AlNbNi2 in Fm-3m, no. 225 was studied in DFT-PBEsol (remark: not checked against measurements; the phonons aren't converged; the lattice has imaginary phonons at 295 K in one or more functionals), where its resistivity–mean free path product, constant-λ approximation equals 12.6 ×10⁻¹⁶ Ω m². Ni2Zr in Fd-3m, no. 227 (r2SCAN structure) was studied in r2SCAN with spin–orbit coupling (remark: the lattice has imaginary phonons at 295 K in one or more functionals), where its resistivity–mean free path product, constant-λ approximation equals 10.9 ×10⁻¹⁶ Ω m². Hf2Pd in Fd-3m, no. 227 (r2SCAN structure) was studied in DFT-r2SCAN (remark: it has a gap, or nearly one, in some functional, so may be no metal), where its resistivity–mean free path product, constant-λ approximation equals 22.9 ×10⁻¹⁶ Ω m². CsCl-type AlOs was studied in DFT-HSE06 (remark: not checked against measurements), where its resistivity–mean free path product, constant-λ approximation equals 5.62 ×10⁻¹⁶ Ω m². Within DFT-PBEsol, BaNi2Al9 in P6/mmm (r2SCAN structure) is found to have a product of bulk resistivity and electron mean free path for current along a, with constant mean free path of 19.9 ×10⁻¹⁶ Ω m², a product of bulk resistivity and electron mean free path for current along c, with constant mean free path of 16.3 ×10⁻¹⁶ Ω m² and a product of bulk resistivity and electron mean free path ρ_0λ (constant λ, conductivity averaged over directions) of 18.6 ×10⁻¹⁶ Ω m². Within DFT-PBEsol, LaNb2O7Rb2 in Cmcm, no. 63 (r2SCAN structure, axes c < b < a) is found to have a product of bulk resistivity and electron mean free path for current along a, with constant mean free path of 123000 ×10⁻¹⁶ Ω m², a product of bulk resistivity and electron mean free path for current along b, with constant mean free path of 33.7 ×10⁻¹⁶ Ω m², a product of bulk resistivity and electron mean free path for current along c, with constant mean free path of 32.1 ×10⁻¹⁶ Ω m² and a product of bulk resistivity and electron mean free path ρ_0λ (constant λ, conductivity averaged over directions) of 49.3 ×10⁻¹⁶ Ω m². Within DFT-HSE06, GeNb3S6 in P63/mcm, no. 193 (r2SCAN structure) is found to have a product of bulk resistivity and electron mean free path for current along a, with constant mean free path of 24.2 ×10⁻¹⁶ Ω m², a product of bulk resistivity and electron mean free path for current along c, with constant mean free path of 391 ×10⁻¹⁶ Ω m² and a product of bulk resistivity and electron mean free path ρ_0λ (constant λ, conductivity averaged over directions) of 35.2 ×10⁻¹⁶ Ω m². A15 Nb3Si in Pm-3n (r2SCAN structure) was studied in DFT-r2SCAN (remark: the lattice has imaginary phonons at 295 K in one or more functionals), where its resistivity–mean free path product, constant-λ approximation equals 9.36 ×10⁻¹⁶ Ω m².